Simulation summary

- an O vacancy near the interface of amorphous SiO2 on amorphous InGaZnO4 (model 2), 1.8 Å into the amorphous SiO2 from interface 1, total charge 0, reaction: Si-Si + HF → Si-F + H-Si: r2SCAN+rVV10 (remark: one path at one site in one model; may include a change elsewhere in the stack; not checked against measurements) ETS relative to neutral site + HF(g) 0.50 eV, EFS − E(site⁰) − E(HF, gas) -3.34 eV